Q: What does rev-vdW-DF2 give for solid Ag(C8H23Si3)(C11H20N2) (C8H23Si3 has SMILES CC[Si-]([Si](C)(C)C)[Si](C)(C)C, C11H20N2 has SMILES CC(C)(C)n1[c-][n+](C(C)(C)C)cc1) (molecular crystal, space group P-1, 2 formula units per primitive cell) (remark: this method missed its lab check on differences between like compounds)?
A: The change in zero-point energy on sublimation is -3.4 kJ/mol.

Q: What does rev-vdW-DF2 give for the sublimation 1/2 In2(C2H6NO)2(Et)4(s) → InC6H16NO(g) (C2H6NO has SMILES NCC[O-]) (molecular crystal, space group P21/c, 2 formula units per primitive cell, hypothetical packing copied from the Al analogue) (remark: this method missed its lab check on differences between like compounds)?
A: The change in zero-point energy on sublimation is -2.9 kJ/mol.